* UO2Br2 (uranyl dibromide) (Cmmm): r2SCAN+rVV10 with independent particles and HSE06's gap, at long wavelengths independent-particle birefringence Δn in the long-wavelength limit 0.177, index of refraction n(λ → ∞) at the independent-particle level 1.94
* Br2Se2Ta (C2/m): r2SCAN+rVV10 with independent particles and HSE06's gap, at long wavelengths independent-particle birefringence Δn in the long-wavelength limit 0.279, index of refraction n(λ → ∞) at the independent-particle level 2.58
* IO6RbTi (P312): r2SCAN with independent particles and G0W0's gap, at long wavelengths independent-particle birefringence Δn in the long-wavelength limit 0.116, index of refraction n(λ → ∞) at the independent-particle level 1.78
* 1T-ZrSe2 (P-3m1): r2SCAN with independent particles and r2SCAN's gap, at long wavelengths independent-particle birefringence Δn in the long-wavelength limit 0.662, index of refraction n(λ → ∞) at the independent-particle level 3.28
* HfSiTe4 (C2/m): r2SCAN+rVV10 with independent particles and r2SCAN+rVV10's gap, at long wavelengths independent-particle birefringence Δn in the long-wavelength limit 1.012, index of refraction n(λ → ∞) at the independent-particle level 3.63
* CdTiO3 (Pnma): r2SCAN with independent particles and HSE06's gap, at long wavelengths independent-particle birefringence Δn in the long-wavelength limit 0.016, index of refraction n(λ → ∞) at the independent-particle level 2.36
* As2LaLi2Na (P-3m1): r2SCAN with independent particles and G0W0's gap, at long wavelengths independent-particle birefringence Δn in the long-wavelength limit 0.004, index of refraction n(λ → ∞) at the independent-particle level 3.02
* K2O4SrZn2 (C2/m): r2SCAN with independent particles and HSE06's gap, at long wavelengths independent-particle birefringence Δn in the long-wavelength limit 0.100, index of refraction n(λ → ∞) at the independent-particle level 1.76